First-principles data

crystal  space group  case  functional  half the trace of the surface stress tensor (tensile positive) [N/m]
(10-10)-oriented BaCuSb surface  P63/mmc  top layer Cu (out of CuSb), then Sb (out of CuSb) and 2 Ba  r2SCAN+rVV10  -0.1
Cu2O  Imma  (110) surface, ending in half a plane of Cu over O  r²SCAN  0.5
(10-10)-oriented Zr5Sn3S surface  P63/mcm  top layer Sn, then Zr  r²SCAN  3.1
(100)-oriented ZnCrN2 surface  Pna21  top layer ZnCrN2, then ZnCrN2  r²SCAN  -0.7
InF2  C2/c  (111) surface, ending in F over F and F  r²SCAN  0.0
(110)-oriented Ca2V2O7 surface  C2/m  top layer 2 O, then Ca  r²SCAN  0.9
KCuUS3  Cmcm  (100) surface, ending in KCuUS3 over KCuUS3  r²SCAN  -0.2
(01-12)-oriented Co3Ge2 surface  R-3m  top layer Co, then Ge  r²SCAN  1.4
(001)-oriented C7H14Ag2N4S2 surface  P-1  top layer N, then AgC  r2SCAN+rVV10  0.1
(11-20)-oriented SrCoRuO6 surface  P312  top layer half a plane of O, then half a plane of O and O  r2SCAN+U  -0.9
H5As3O10  P-1  (01-1) surface, ending in half a plane of H over H and O  r2SCAN+rVV10  0.4
(0001)-oriented Ba2CaSi2O6 surface  R-3m  top layer Si, then Ba  r²SCAN  -0.2
(001)-oriented WFeB surface  Pnma  top layer Fe, then B  r²SCAN  4.0
(101)-oriented Sc4O5 surface  I4/m  top layer O, then Sc, O and Sc  r²SCAN  -0.3
(100)-oriented Ti2Pd3 surface  Cmcm  top layer Pd, then Ti  r²SCAN  3.9
(110)-oriented Pt3Pb2Se2 surface  Cmcm  top layer Se, then Pb  r²SCAN  0.4
(0001)-oriented Li5In4 surface  P-3m1  top layer half a plane of Li, then Li and In  r²SCAN  0.5
(110)-oriented Mn surface  I-43m  top layer 2 Mn, then 2 Mn and Mn  r²SCAN  0.4
(010)-oriented ε-Cu3Sn surface  Cmcm  top layer Sn, then Cu, 2 Cu, 2 Cu, Cu, Sn, Sn, Cu, 2 Cu, 2 Cu and Cu  r²SCAN  2.3
(110)-oriented MgBeS2 surface  I-42d  top layer S, then MgBe  r²SCAN  0.3
(001)-oriented RhZn5 surface  Immm  top layer 2 Zn, then RhZn  r²SCAN  3.1
BaGe5  Imma  (100) surface, ending in BaGe5 over BaGe5  r²SCAN  -0.1
(001)-oriented C14H16Ag2F6N6O8S2 surface  C2/m  top layer O, then 2 H  r2SCAN+rVV10  0.2
LaAg2  Imma  (101) surface, ending in 2 Ag over La  r²SCAN  0.6